First-principles data

compound, system, theory, remark, result
self-trapped holes (a peroxide at charge +2) in amorphous Ga-Zn oxide (Ga:Zn = 1:5), "on atoms within a few Å of an O site at the top of the valence band, originally bonded to Zn at 1.90 Å, Zn at 1.98 Å, Zn at 1.98 Å, Zn at 2.01 Å, Fermi level at the conduction band minimum, against the perfect film", DFT (r2SCAN), "a learned potential made the glass; not checked against measurements, and a related check on crystals missed; a single hole may be bound too weakly; one site in one model; includes a lasting rearrangement of the glass; the holes would rather be in the valence band", "defect formation energy, q = +1 1.49 eV"
an O vacancy near the interface of amorphous La2O3 on amorphous HfO2, "0.4 Å into the amorphous HfO2 from interface 2, at a site bonded to 3 Hf + 1 La, Fermi level at the VBM of amorphous La2O3, against O2 molecules", hybrid DFT (HSE06), one site in one model; not checked against measurements, formation energy (q = 0) 6.40 eV; formation energy (q = -1) 10.56 eV
CH₃O on CO-precovered Mo(110) (7.1 CO/nm²), 1.12 nm² cell, RPBE//rev-vdW-DF2, the same calculation in rev-vdW-DF2 missed its lab check on clean surfaces, "ΔEf (vs. CH₄(g), H₂O(g), H₂(g)) 0.53 eV; ΔΔE_ads vs. clean surface (positive = weaker binding) 0.23 eV"
extra O atom at an interstitial site near the amorphous HfO₂/amorphous In₂O₃ interface, "3.4 Å into the amorphous HfO2 from interface 2, bonded to 3 Hf + 1 O at charge 0, bonded to 3 Hf at charge -2, Fermi level at the VBM of amorphous In2O3, against O2 molecules", DFT (r2SCAN), one site in one model; its depth differs with its charge; not checked against measurements, formation energy (q = -2) 4.05 eV
CH3CH2CCHCCHCH adsorbed on Co/Si-terminated CoSi2(110), -, RPBE//rev-vdW-DF2, the same calculation in rev-vdW-DF2 missed its lab check, ΔEf [CH₄(g)/H₂(g) reference] 7.89 eV
"H_i defect in amorphous In-Al oxide, cation ratio In:Al = 2:1", "mean over sites, Fermi level at the conduction band minimum, against ½H2", DFT (r2SCAN), a learned potential made the glass; not checked against measurements, "defect formation energy, q = +1 -0.72 eV; DFE in charge state -1 (hydride only in charge state -1) 1.12 eV"
extra Ga atom at an interstitial site near the amorphous Al₂O₃/amorphous InGa₃Zn₂O₈ interface, "1.3 Å into the amorphous InGa3Zn2O8 from interface 1, bonded to 4 O at charge +3, bonded to 1 Ga + 3 O at charge +1, Fermi level at the VBM of amorphous InGa3Zn2O8, against α-Ga", HISS, one site in one model; includes a wider rearrangement of the stack; the defect moves or rebonds away from this site; not converged with the cell's size; an unsure charge correction; a hybrid's energy for a metal is a doubtful reference; not checked against measurements, formation energy (q = +3) -11.77 eV; formation energy (q = +2) -6.56 eV; formation energy (q = +1) -3.73 eV
extra O atom at an interstitial site near the amorphous HfO₂/amorphous Al₂O₃ interface, "1.5 Å into the amorphous Al2O3 from interface 1, bonded to 2 O at charge +2, bonded to 2 Al + 1 Hf at charge -2, Fermi level at the VBM of amorphous HfO2, against O2 molecules", DFT (r2SCAN), one site in one model; not checked against measurements, formation energy (q = +1) 0.86 eV; formation energy (q = 0) 0.18 eV
interstitial fluorine near the Si(001)/SiO₂ interface (model 2), "1.3 Å into the Si from interface 1, bonded to 2 Si at charge +1, bonded to 1 Si at charge -1, Fermi level at the VBM of Si, against F2 molecules", DFT (r2SCAN), one site in one model; includes a wider rearrangement of the stack; its rebonding leaves an atom further out short of a bond; the defect moves or rebonds away from this site; its depth differs with its charge; not checked against measurements, formation energy (q = -1) -3.26 eV
atomic N adsorbed on Al-terminated D023-ZrAl3(110), -, rev-vdW-DF2, this method missed its lab check, ΔEf [NH₃(g)/H₂(g) reference] -0.56 eV
H_i near the o-HfO₂(100)/a-SiO₂ interface, "2.8 Å into the amorphous SiO2 from interface 2, bonded to 1 O at charge +1, bonded to 1 Hf + 1 Si at charge -1, Fermi level at the VBM of orthorhombic HfO2, against H2 molecules", DFT (r2SCAN), one site in one model; its depth differs with its charge; not checked against measurements, formation energy (q = +1) -3.17 eV; formation energy (q = -1) 3.80 eV
oxygen vacancy (V_O) in amorphous indium tungsten oxide with In:W = 14:1, "mean over 3 sites with 2 In around the O site, Fermi level at the conduction band minimum, against ½O2", hybrid DFT (HSE06), "a learned potential made the glass; not checked against measurements; single trapped electrons weren't searched, and may be lower in hybrids; some of its traps are shallow in r2SCAN, and may ionise in a larger cell; at some sites another trap is over 1 eV lower", "defect formation energy, q = 0 4.51 eV"
O vacancy near the interface of amorphous HfO₂ on monolayer MoS₂, "2.2 Å into the amorphous HfO2 from interface 2, at a site bonded to 3 Hf, Fermi level at the VBM of monolayer MoS2, against O2 molecules", r2SCAN+rVV10, one site in one model; a lower structure may be missing; not checked against measurements, formation energy (q = +2) 0.19 eV
cyclo[C(CHCH2)CHCHCHCH] adsorbed on Ru/Si-terminated CsCl-type RuSi(110) precovered with 14.4 Si per nm², 0.97 nm² cell, rev-vdW-DF2, "this method missed its lab check on clean surfaces; the surface itself rearranges; the layer rearranges into a higher form than its reference, and a lower one may exist", ΔEf [CH₄(g)/H₂(g) reference] 7.17 eV; ΔΔE_ads vs. clean surface (positive = weaker binding) 0.23 eV
substitutional Cl on the O site in amorphous Ga-Zn-O (Ga:Zn = 5:1), "at an O site originally bonded to Ga at 1.86 Å, Ga at 1.86 Å, Ga at 1.95 Å, Fermi level at the conduction band minimum, against ½Cl2 and ½O2", hybrid DFT (HSE06), a learned potential made the glass; not checked against measurements; one site in one model; includes a lasting rearrangement of the glass, "defect formation energy, q = +1 2.14 eV"
COOH adsorbed on Ru(0001) precovered with 1.3 hfac per nm², "1.59 nm² cell, hfac: hexafluoroacetylacetonate", optB88-vdW//rev-vdW-DF2, the same calculation in rev-vdW-DF2 missed its lab check on clean surfaces, "ΔEf (vs. H₂O(g), CH₄(g), H₂(g)) 0.84 eV"